First-principles data

## silicon–hydrogen bond cleavage by the OH⁻ ion in water for silicon modeled as a SiH(SiH3)2-H cluster, associative attack at 1 molar etchant, with 6 more water molecules included explicitly
PBE0-D3(BJ)/SMD//B3LYP-D4 results
remark: this method missed its lab check
overall free-energy barrier ΔG‡ (25 °C, largest climb from the reactants or any earlier minimum): 63.5 kJ/mol
base-10 logarithm of the per-bond Eyring rate in s⁻¹ at 25 °C and an etchant concentration of 1 mol L⁻¹: 1.7

## aqueous-phase attack of the H2PO4⁻ ion that cleaves the Si–N bond of Si(NH2)3-NH2 (a cluster representing silicon nitride), 3 additional explicit water molecules, 1 M etchant, associative mechanism, second alternative to the lowest pathway found
ωB97M-V/SMD//B3LYP-D4 results
remark: this method missed its lab check; ωB97M-V's Si-N barriers are far below those from measured etch rates
overall free-energy barrier ΔG‡ (25 °C, largest climb from the reactants or any earlier minimum): 34.5 kJ/mol